Computed values

When SrCaMgAl7 (space group P-4m2) is calculated with DFT-r2SCAN, the DOS within ~0.4 eV of E$_F$ is 0.238 states/eV per atom.
We ran LAK on TaVSi$_6$C$_8$ (space group Pm, monoclinic) (uniaxial strain ε = +3% along [100]) and found that its DOS within ~0.4 eV of E$_F$ is 0.171 states/eV per atom, its DOS spin polarization near E$_F$ is 16.12 % and its highest spin magnetic moment among all atomic sites is 1.047 μB.
We ran DFT-PBEsol on Nb$_{10}$Pb$_7$ (space group P$\bar{3}$1m, trigonal) (-2.4% (0001) biaxial strain, out-of-plane dimension fixed) and found that its DOS within ~0.4 eV of E$_F$ is 0.657 states/eV per atom, its strain energy E$_s$ is 24.07 meV/atom and its half-trace of the in-plane stress tensor (compression negative) is -8.314 GPa.
When W$_5$MoN$_6$ (space group P3m1, trigonal) is calculated with DFT-HSE06, the DOS within ~0.4 eV of E$_F$ is 0.544 states/eV per atom.
When TlRuCrO6 (space group P-31c) is calculated with DFT-PBEsol (remark: doubtful: the cell isn't fully relaxed), the DOS within ~0.4 eV of E$_F$ is 0.674 states/eV per atom, the DOS spin polarization near E$_F$ is 10.95 %, the highest spin magnetic moment among all atomic sites is 1.349 μB and the energy relative to the P312 ordering is 4.925 meV/atom.
We ran DFT-PBEsol on Pt$_2$NiSi (space group Fmmm, orthorhombic) (constrained to the Pt$_2$NiGe lattice) (remark: doubtful: the average over energy may be far from the value at the Fermi level itself, and can even change the other way) and found that its DOS within ~0.4 eV of E$_F$ is 0.542 states/eV per atom.
We ran DFT-PBEsol on As2 Fe1 V1 (space group Pmc2$_{1}$, No. 26) (+−+− spin arrangement) and found that its DOS within ~0.4 eV of E$_F$ is 0.914 states/eV per atom, its highest spin magnetic moment among all atomic sites is 1.099 μB and its energy referenced to the calculation started from parallel spins is 30.31 meV per Fe atom.
We ran DFT-PBEsol on TaMoRu2Ni2Si6 (space group Cm) and found that its DOS within ~0.4 eV of E$_F$ is 0.428 states/eV per atom.
When BaMnNiAs$_2$ (space group I$\bar{4}$m2, tetragonal) (parallel spins) is calculated with DFT-r2SCAN, the DOS within ~0.4 eV of E$_F$ is 0.497 states/eV per atom, the DOS spin polarization near E$_F$ is 67.50 % and the highest spin magnetic moment among all atomic sites is 3.568 μB.
We ran DFT-r2SCAN on TiVRh (space group P2/c) (at 20 GPa) and found that its DOS within ~0.4 eV of E$_F$ is 0.883 states/eV per atom.
We ran rev-vdW-DF2 on CaCu$_4$As$_2$ (space group P4$_2$/mnm, tetragonal) and found that its DOS within ~0.4 eV of E$_F$ is 0.236 states/eV per atom.
When Ir$_2$P$_5$O$_{12}$ (space group C2/m, monoclinic) is calculated with MS1 (remark: doubtful: the average over energy may be far from the value at the Fermi level itself, and can even change the other way), the DOS within ~0.4 eV of E$_F$ is 0.117 states/eV per atom.